First-principles data

transition-state theory on rev-vdW-DF2//r²SCAN+rVV10 predicts that the reaction O-H* + RuCpEt(CO)2 → O-RuEt(CO)2* + CpH (RuCpEt(CO)2 = dicarbonyl(cyclopentadienyl)(ethyl)ruthenium) at a full inhibitor layer of acetic acid (bound by AcOH + OH* → C2H3O2* + H2O; 3.4 per nm²), less one molecule per cell, on a-SiO2 with an OH site density of 4.1 sites/nm² (cell footprint 1.45 nm², gas pressure set to 10 Pa) (remark: not checked against measurements; one patch of a glass that a learned potential made; the slab has a lower form; with estimated vibrations) has a base-10 logarithm of the per-site net rate in s⁻¹ at 150 °C, assuming no competing reactions of -11.6, a base-10 logarithm of the per-site net rate in s⁻¹ at 250 °C, assuming no competing reactions of -9.7 and a base-10 logarithm of the per-site net rate in s⁻¹ at 350 °C, assuming no competing reactions of -8.4.
rev-vdW-DF2//r²SCAN+rVV10 gives the reaction Ru(tmm)(CO)3 → Ru(tmm)(CO)2* + CO* (Ru(tmm)(CO)3 = tricarbonyl(trimethylenemethane)ruthenium) at a full inhibitor layer of imidazole (bound by imidazole → C3H3N2* + ½ H2; 6.1 per nm²) on clean Cu(111) (lateral cell area: 1.48 nm²) (remark: not checked against measurements; a higher saddle may lie on the way; a surface atom is drawn up, over an unknown barrier; from a constrained structure, not a true saddle) a ΔE_TS (vs. separated reactants) of 2.25 eV, a surface reaction barrier starting from the adsorbed state of 2.64 eV and a ΔE_TS = E_TS(with inhibitor) − E_TS(without inhibitor), best site on each surface of 2.30 eV.
ωB97M-V//r²SCAN+rVV10 predicts that the reaction O-[C3H9Si]* + InCp → O-In* + [C3H9Si]C5H5 (InCp = (cyclopentadienyl)indium) at a full inhibitor layer of (dimethylamino)trimethylsilane (bound by SiMe3(NMe2) + H* → SiC3H9* + C2H7N; 2.7 per nm²), less one molecule per cell, on a-Al2O3 with an OH site density of 7.2 sites/nm² (lateral cell area: 1.11 nm²) (remark: not checked against measurements; one patch of a glass that a learned potential made; the slab has a lower form) has a ΔE_TS (vs. separated reactants) of 1.56 eV, a surface reaction barrier starting from the adsorbed state of 2.55 eV, an adsorbed-product state energy with respect to the isolated reactants of 1.03 eV and a reaction energy from the separated reactants to the separated products of 1.87 eV.
transition-state theory on r²SCAN+rVV10 predicts that the reaction Ru(tmm)(CO)3 → Ru(tmm)(CO)2* + CO* (Ru(tmm)(CO)3 = tricarbonyl(trimethylenemethane)ruthenium) at a full inhibitor layer of (dimethylamino)trimethylsilane (bound by SiMe3(NMe2) → SiC3H9* + C2H6N*; 1.1 per nm²), less one molecule per cell, on Mo(110), with half a layer of O in threefold hollows (2×1) (1.82 nm² cell, gas at 10 Pa) (remark: not checked against measurements; with estimated vibrations) has a log₁₀ of the Arrhenius prefactor for the surface reaction starting from the adsorbed state, in s⁻¹, at 250 °C of 12.4, a log10(k/s⁻¹) from the adsorbed state at 250 °C of 13.0, a log10(k_−1/s⁻¹) for the reverse step at 250 °C of 10.2 and a base-10 logarithm of the per-site forward rate in s⁻¹ at 250 °C, assuming no reverse reaction of 4.2.
transition-state theory on ωB97M-V//r²SCAN+rVV10 gives the reaction C4H11O3Si* + H2O → Si(nBu)(OH)3 + OH* at a full inhibitor layer of butyltrihydroxysilane (bound by Si(nBu)(OH)3 + OH* → SiC4H11O3* + H2O; 4.2 per nm²) on a-HfO2 with an OH site density of 6.7 sites/nm² (cell footprint 1.19 nm², gas pressure set to 10 Pa) (remark: r2SCAN+rVV10 missed its lab check on layers' densities and losses; one patch of a glass that a learned potential made; the reference surface relaxed to a lower form) an E_a,des of the gaseous product at 250 °C (Arrhenius) of 1.41 eV and a lg(k_des/s⁻¹) for gaseous product desorption, T = 250 °C of 7.5.
transition-state theory on rev-vdW-DF2//r²SCAN+rVV10 gives the reaction [C5H14NSi]* + HfI4 → I* + [C5H14NSi]HfI3* at a full inhibitor layer of (dimethylamino)trimethylsilane (bound by SiMe3(NMe2) → SiC5H14N* + ½ H2; 2.0 per nm²) on clean W(110) (cell footprint 1.48 nm², gas pressure set to 10 Pa) (remark: not checked against measurements; the top may be a constrained point on the way into the layer; with estimated vibrations) a log10(k/s⁻¹) from the adsorbed state at 250 °C of 0.6.
optB88-vdW//r²SCAN+rVV10 gives the reaction Ru(tmm)(CO)3 → C7H5O3Ru* + H* (by C-H scission; Ru(tmm)(CO)3 = tricarbonyl(trimethylenemethane)ruthenium) at a full inhibitor layer of benzenethiol (bound by PhSH → C6H5S* + ½ H2; 1.9 per nm²) on clean Ru(0001) (lateral cell area: 1.57 nm²) (remark: not checked against measurements; the inhibitors move aside, over an unknown barrier; the top may be a constrained point on the way into the layer) a ΔE_TS (vs. separated reactants) of 0.63 eV, a surface reaction barrier starting from the adsorbed state of 1.32 eV and a ΔE_TS = E_TS(with inhibitor) − E_TS(without inhibitor), best site on each surface of 3.35 eV.
transition-state theory on r²SCAN+rVV10 predicts that the reaction Ru(CO)3(dmbd·H)* + H2 → Ru(CO)2(dmbd·H)(H2)* + CO on TiN(111), with a full layer of O in the places of the next N, and H on one O in three, carrying the product of O-H* + Ru(dmbd)(CO)3 → O-Ru(CO)3(dmbd·H)* (cell footprint 0.93 nm², gas pressure set to 10 Pa) (remark: not checked against measurements; a structure isn't fully relaxed; includes a rearrangement of the surface) has a base-10 logarithm of the per-site net rate in s⁻¹ at 150 °C, assuming no competing reactions of -3.5, a base-10 logarithm of the per-site net rate in s⁻¹ at 250 °C, assuming no competing reactions of -2.1, a base-10 logarithm of the per-site net rate in s⁻¹ at 350 °C, assuming no competing reactions of -1.2 and a base-10 logarithm of the per-site net rate in s⁻¹ at 450 °C, assuming no competing reactions of -0.5.
r²SCAN+rVV10 predicts that the reaction C4H11O3Si* + H2 → Si(nBu)(OH)3 + H* at a full inhibitor layer of butyltrihydroxysilane (bound by Si(nBu)(OH)3 + NH2* → SiC4H11O3* + NH3; 3.4 per nm²) on non-crystalline Si3N4 with 4.3 surface NH2 and 4.3 surface NH per square nanometer (lateral cell area: 1.16 nm²) (remark: one patch of a glass that a learned potential made; the slab has a lower form) has a d_TS(H–O) of the bond formed in the reaction of 1.19 Å, a d_TS(H–Si) of the bond formed in the reaction of 1.69 Å, an interatomic H–H distance at the TS for a bond that breaks of 1.00 Å, an O–Si separation at the saddle point for the bond that breaks of 1.88 Å, a lower limit on the imaginary-mode wavenumber at the TS of 1132 cm⁻¹ and a zero-point energy difference between the transition state and the separated reactants of 0.12 eV.
r²SCAN+rVV10 gives bis(ethylcyclopentadienyl)ruthenium adsorbed on a full inhibitor layer of 3-hexyne (bound by hexyne + H* → C6H11*; 2.8 per nm²) on wurtzite CoO(0001) with 5.7 bridging OH per nm² (a model of cobalt's native oxide) (1.40 nm² cell) (remark: not checked against measurements) an energy of molecular adsorption, with negative values meaning bound of -0.66 eV.
transition-state theory on r²SCAN+rVV10 predicts that the reaction Mo(NtBu)2(NMe2)* + H2 → MoH(NtBu)2* + HNMe2 on hydroxylated monoclinic ZrO2(-111), with 4.5 bridging OH per nm², carrying the product of O-H* + Mo(NtBu)2(NMe2)2 → O-Mo(NtBu)2(NMe2)* + HNMe2 (1.33 nm² cell, gas at 10 Pa) (remark: not checked against measurements) has a lg(k_des/s⁻¹) for gaseous product desorption, T = 250 °C of 10.3 and a log10 of the reactive sticking coefficient at 250 °C of -18.0.